amorphous tin zinc oxide (Sn:Zn = 1:1 in atomic ratio) with interstitial hydrogen, EF at the CBM, referenced to ½H2; r2SCAN (remark: a learned potential made the glass; not checked against measurements; some of its traps are shallow in r2SCAN, and may ionise in a larger cell); standard deviation of the defect formation energy across sites (q = -1): 0.40 eV
α-Si3N4, Gd_Si center, Wyckoff position 6c, coordinated by 4 N at an average distance of 1.74 Å; r2SCAN; net atomic charge of Gd from Bader analysis, defect charge state -3: 1.95 e
ferroelectric orthorhombic HfO2, Y_Hf-N_O pair, charge +1, at a 3-fold site of O, C1 symmetry, local vibrational mode: the only one, mainly a stretch of O-N; r2SCAN (remark: its lab check passed, but had no case like this); harmonic wavenumber: 1045 cm^-1; ν̃_harm (¹⁴N → ¹⁵N at the defect's N): 1025 cm^-1; ω_harm (¹⁶O→¹⁸O, one O at 1.38 Å from defect N): 1020 cm^-1
the reaction HCOOH* → COOH* + H* on Mo(321) precovered with 3.0 (CH3)3CN per nm², 1.67 nm² cell; harmonic transition-state theory on r2SCAN+rVV10//rev-vdW-DF2 (remark: the same calculation in rev-vdW-DF2 missed its lab check on clean surfaces' barriers; the layer rearranges into a lower form than its reference; the layer has a lower arrangement that the search missed; counts from the reactant's rearranged layer; the search may have missed a lower arrangement of the layer); base-10 logarithm of the forward reaction rate constant in s⁻¹ at 200 °C: 13.0; base-10 logarithm of the forward reaction rate constant in s⁻¹ at 300 °C: 13.1; base-10 logarithm of the forward reaction rate constant in s⁻¹ at 400 °C: 13.1; base-10 logarithm of the per-site reverse rate constant in s⁻¹ at 300 °C and unit coverages: 4.8
fluorite CaF2, Ga_i center, at the lowest point of the migration energy curve; PBEsol (remark: depends on the cell's size; not checked against measurements); lowest of the three principal elastic dipole components, charge +3, Fermi level pinned to the VBM (positive = lattice dilation): 12.8 eV; second-largest principal value of the elastic dipole tensor Pij at q = +3 with the Fermi level at the valence band edge (positive sign for expansion): 18.8 eV; most positive principal value of the elastic dipole tensor for charge state +3, Fermi level pinned at the VBM (positive for an expansive defect): 21.3 eV
amorphous indium gallium zinc oxide with an atomic ratio of In:Ga:Zn = 3:2:1, In atom (bonded to 6 O; 3.44 Å from the defect) at an O vacancy holding two H (charge +2; as one H on metal and a hydroxyl; the missing O was bonded to 2 In and 1 Ga; nearest metals In at 2.0 Å, In at 2.1 Å, Ga at 2.8 Å, Ga at 3.0 Å and Ga at 3.4 Å); LAK on r2SCAN geometries (remark: such values missed their lab check, which had only other elements; a learned potential made the glass; the sign means little, as η is near 1); ¹¹⁵In nuclear quadrupole coupling constant (C_Q): -283 MHz
S-substituted N dangling bond (two Si neighbours) near the Si2N2O/Si(001) interface, in the amorphous Si2N2O, 0.4 Å away from interface 1; TASK (remark: one site in one model; one charge is only metastable; a nearby site is lower; a lower state of another sort isn't counted; includes a wider rearrangement of the stack; its depth differs with its charge; the same calculation in HSE06 missed its lab check); +1/0 CTL with respect to the VBM of Si: -1.41 eV
amorphous HfO2 layer between (001)-oriented TiN electrodes, O atom (bonded to 3 Hf at 2.04 to 2.13 Å; 2.0 Å from the defect's centre; 3.5 Å into the amorphous HfO2 from the electrode's outer plane) at interstitial H (1.6 Å into the amorphous HfO2 from the electrode's outer plane) in a stack; PBEsol ΔSCF on r2SCAN geometries (remark: atoms' shifts narrowly missed their lab check; one small model of the interface; the stack has a lower, rebuilt form; includes a wider rearrangement of the stack; atoms move off their sites; the oxide's binding energies are probably too high); O 1s XPS peak position in binding energy (EF = 0, calibrated to one measured peak): 531.06 eV
GaN, Ir_Ga center, lowest-energy configuration for each charge state; HSE06 (remark: it may have changed its form; not checked against measurements); formation enthalpy change of the defect in charge state 0 with -2% equibiaxial strain in the (001) plane: 201 meV
Ta2C (space group P-3m1), Os_C center; r2SCAN (remark: not checked against measurements); dissolution energy of Os with bulk Os and diamond as reference states: 7.82 eV
alpha-quartz SiO2, Va_O-C_Si pair, N↑ − N↓ equivalent to 1 μB at q = +1 and 0 μB at q = 0, higher-lying local minimum at q = 0; HISS (remark: one charge is never the lowest (negative U); other motions may carry the capture; one vibration describes it poorly; such barriers missed their lab check, and real ones can be far lower); Marcus-theory energy barrier to electron capture, initial charge +1: 0.16 eV
transition state of the gas-phase protolysis SiH(N(CH3)2)3 + HI → SiI(N(CH3)2)3 + H2, singlet-state reaction; ωB97X-D3(BJ); imaginary-mode wavenumber (magnitude): 493 cm^-1; r_Si–H (extra reactant–reactant bond): 1.85 Å; Mayer bond order (MBO) of the additional Si–H bond linking the reactants: 0.16; q_Hirshfeld (first reactant fragment): 0.34 e
gaseous BF3(py), name: trifluoro(pyridine)boron; binary-encounter-Bethe (BEB) theory on G0W0 levels//ωB97X-D3(BJ) (remark: not checked against measurements); total ionisation cross section σ_ion for 12 eV electrons: 0.125 Å²; total ionisation cross section σ_ion for 15 eV electrons: 0.969 Å²; total ionisation cross section σ_ion for 20 eV electrons: 3.86 Å²; total ionisation cross section σ_ion for 30 eV electrons: 9.28 Å²; total ionisation cross section σ_ion for 50 eV electrons: 14.7 Å²; total ionisation cross section σ_ion for 70 eV electrons: 16.5 Å²
As on Ga's site with added H near the interface of Al2O3 on As-terminated In0.5Ga0.5As(001), 5.5 Å into the In0.5Ga0.5As from interface 1, the upper As-terminated (001) face of In0.5Ga0.5As against Al2O3; r2SCAN (remark: one site in one model; the passivant doesn't stay bonded at the defect; this method missed its lab check); As-H bond distance, charge state +1: 1.515 Å; harmonic wavenumber of the As-H stretching vibration for charge state +1: 2059 cm^-1; anharmonically corrected As-H stretching frequency, q = +1: 1947 cm^-1; harmonic As–deuterium stretch wavenumber, q = +1: 1466 cm^-1; anharmonically corrected As-D stretch wavenumber for charge state +1: 1408 cm^-1
Si-Si bond oxidation step with ClO⁻(aq) for SiF2-Si on a (100)-like edge of a ten-atom cage cluster cut from bulk Si and terminated with H, oxidation in a single elementary step, 1 molar etchant, 3 more waters included explicitly; ωB97M-V/SMD//B3LYP-D4 (remark: this method missed its lab check; in ωB97M-V/SMD it lies below a neighboring minimum, so is no barrier from that side); Gibbs energy of the transition state relative to the separated reactants (2 Si-O bonds form, Si-Si breaks and O-Cl breaks, 25 °C): 32.1 kJ/mol
amorphous In-Zn oxide (In:Zn = 2:1), In atom (bonded to 5 O; to 6 O without the defect; 2.54 Å from the defect) at interstitial H (charge -1; as H on metal; nearest metals In at 1.9 Å, In at 1.9 Å, In at 2.5 Å, In at 3.1 Å and In at 3.4 Å); HSE06 on r2SCAN geometries (remark: such values missed their lab check, which had only other elements; a learned potential made the glass; the structure isn't a minimum in HSE06; usually not the lowest form at this charge; includes a lasting rearrangement of the glass); ¹¹⁵In nuclear quadrupole coupling constant (C_Q): -278 MHz
the gas-phase abstraction IrH(PF3)4 + H → Ir(PF3)4 + H2; PW6B95-D3(BJ)//ωB97X-D3(BJ) (remark: the same calculation in ωB97M-V missed its lab check on activation energies; strong spin-orbit coupling is left out); enthalpic barrier at 298 K from infinitely separated reactants along the doublet reaction path: -2.3 kJ mol⁻¹
Al2O3/GaN(0001) interface, Ga atom (bonded to 3 N at 1.95 to 1.97 Å and 1 O at 1.96 Å; 5.3 Å from the defect's centre; 0.8 Å into the GaN from the interface at the Ga face (0001) of GaN) at a Ga vacancy (charge 0; spin moment 3 μB; 6.1 Å into the GaN from the interface at the Ga face (0001) of GaN) in a stack; HSE06 ΔSCF (remark: atoms' shifts narrowly missed their lab check; one small model of the interface; the glass has partly ordered; the mean of any spin-split line); ΔEB(Ga 2p) relative to the same atom in the defect-free system: -0.04 eV
Al(N(CH3)2)2(CH3O) adsorbed on Al-terminated D023-ZrAl3(110); rev-vdW-DF2; minimum Al-Al bond length between adsorbate and surface: 2.74 Å; shortest Al-Zr distance (adsorbate Al, surface Zr): 2.84 Å; shortest N-Al distance (adsorbate N, surface Al): 2.10 Å; shortest O-Al distance (adsorbate O, surface Al): 1.89 Å; d_Al–N of the adsorbed species: 1.98 Å; d_C–N of the adsorbed species: 1.48 Å
surface reaction SiH3CH3* → CH3* + SiH3* over Si-terminated C54-phase TiSi2(111) pre-covered by 4.4 adsorbed CH3CH(CH3)O per square nanometre, slab area 1.36 × 10⁻¹⁴ cm² per cell; rev-vdW-DF2 (remark: this method missed its lab check on clean surfaces' barriers; the surface itself rearranges; the layer rearranges into a lower form than its reference; an adsorbed state may be short-lived; the layer has a lower arrangement that the search missed; counts from the reactant's rearranged layer; the top may be too high, as its layer is in a higher form than the reactant's; the search may have missed a lower arrangement of the layer); intrinsic activation energy of the surface step, from the adsorbed reactant: 1.93 eV
a-InGaZnO4 (cooling rate 270 K/ps), O atom (of those within 4 Å) whose 1s level changes most at an O vacancy holding one H (charge -1; with two electrons trapped on metals); LAK ΔSCF on r2SCAN geometries (remark: not checked against measurements; a learned potential made the glass; most sites may ionize in a larger cell; some sites aren't minima in HSE06; some sites include a lasting rearrangement of the glass; most sites are probably less stable than at charge +1); O 1s binding energy shift scatter (1σ, 26 sites): 0.56 eV
SiCl4 adsorbed on Ni/Si-terminated NiSi(111) precovered with 1.7 CH2CHCH2 per nm², 1.16 nm² cell; RPBE//rev-vdW-DF2 (remark: the same calculation in rev-vdW-DF2 missed its lab check on clean surfaces); E_ads (negative if bound): 0.26 eV; adsorption energy penalty vs. the clean surface (positive = weaker binding): 0.02 eV
AlSb, Si_Al center, q = -1, Si relaxed into a vacancy–Si_i-like complex, phonon–electron scattering omitted, n_def = 1 × 10^20 cm^-3; PBEsol (partly with r2SCAN force constants) + T-matrix and Boltzmann transport (remark: the same calculation in r2SCAN missed its lab check on dopants that give free carriers; the defect's scattering is probably a little low; from a small supercell, whose images affect the defect strongly); lattice thermal conductivity at room temperature with a boundary scattering length of 20 nm: 3.12 W/(m·K); lattice thermal conductivity at room temperature with a boundary scattering length of 100 nm: 5.09 W/(m·K); lattice thermal conductivity at room temperature with a boundary scattering length of 1000 nm: 8.02 W/(m·K)
InP (space group F-43m), C_P substitutional defect at a 30° Shockley partial with P core, Burgers vector 1/6⟨112⟩, line along ⟨110⟩, glide plane (111), core structure: glide set, with its core atoms paired along the line, one defect per 16.7 Å of line; HSE06 on r2SCAN geometries (remark: the same calculation in r2SCAN missed its lab check in Si; includes the potential of a charged line, which depends on the cell); segregation energy to the dislocation for charge state -1, sign chosen so that positive means attraction: 0.40 eV